rVV10 gives the Li_Cu defect in SnCuO2 in P4mm (site fraction 1/8) a length of lattice vector a of 3.886 angstrom, a length of lattice vector c of 4.191 angstrom, an average nearest-neighbor distance at the 4-coordinate dopant site of 2.056 angstrom and a ΔV_atom/V_atom of -2.168 %.
PBE+D3(BJ) predicts that CuGaI4 in C2/m has a length of lattice vector a of 13.51 angstrom, a cell parameter along the b axis of 3.982 angstrom, a length of lattice vector c of 6.911 angstrom, a theoretical density of 5.808 g/cm³, an average nearest-neighbor distance of 2.804 angstrom and a ∠(a, c) of the conventional cell of 99.68 degrees.